DFT results

compound, space group, functional, shear modulus [GPa], Young's modulus [GPa], experiment
Rb2Mg7Te8, #115, r²SCAN+rVV10, 13, 33, -
Ta4W18SbP, P4mm, PBEsol, 137, 350, -
InSbTe2, #166, r²SCAN+rVV10, 26, 65, -
CaAl2P2, P63/mmc, r²SCAN+rVV10, 52, 127, -
Sc2Si3, #63, r2SCAN, 49, 126, -
Sm2AlCrO6, #14, r²SCAN+U, 110, 279, -
CaSc2HfTe6, #162, r²SCAN+rVV10, 21, 53, -
Sc4Ta2C5, #12, r2SCAN, 135, 323, -
Hf9C8O2, #166, PBEsol, 132, 323, -
V2W3MoO17, #2, r2SCAN, 37, 84, -
ZnBeS2, #33, r²SCAN+rVV10, 49, 125, -
Hf5TaPt6In4Sb2, C2, r2SCAN, 54, 144, -
CoNi, R-3m, r2SCAN, 107, 277, "CoNi (fcc, Fm-3m): shear modulus = 69.6 GPa, Young's modulus = 183.4 GPa (tensile test)"
RbHf3NbN5, #160, r2SCAN, 107, 268, -
RbCrTiO4, #11, r2SCAN, 39, 102, -
Ta4HgSe2, #139, r²SCAN+rVV10, 41, 103, -